[PBEsol on HSE06+D3(BJ) geometries] amorphous Al2O3 on monolayer MoS2, model's 32 S atoms bonded to three Mo in the monolayer MoS2 in a stack (remark: atoms' shifts narrowly missed their lab check; one small model of the interface): mean initial-state S 2p binding-energy shift (relative to the mean line inside the monolayer MoS2) = 0.00 eV, lowest initial-state S 2p binding-energy shift (relative to the mean line inside the monolayer MoS2) = -0.08 eV, highest initial-state S 2p binding-energy shift (relative to the mean line inside the monolayer MoS2) = 0.13 eV